DFT results

crystal & case & method & remark & O 1s core-level binding energy (CLBE, from the surface's pre-adsorption vacuum level, aligned to one measured peak) [eV] & EB(O 1s) − EB(substrate O 1s) [eV] \\
\hline
hydroxylated α-cristobalite SiO₂(101) (single silanols, 4.9 OH/nm²) & surface O atom (bonded to Si, and to Mg of the adsorbate; 0.3 Å below the adsorbate-free surface's top heavy atom) beside the adsorbed product of the step Mg-O-H* + Hf(NMe2)4 → Mg-O-Hf(NMe2)3* + HNMe2 (earlier: MgCp2 binds at O-H and loses Cp as CpH, then H2O replaces the grafted group's Cp with OH, releasing CpH), at a coverage of 0.61/nm² & PBEsol ΔSCF on r2SCAN+rVV10 geometries & its lab check passed, but had no case like this; the product may have lower forms & 535.81 & -2.13 \\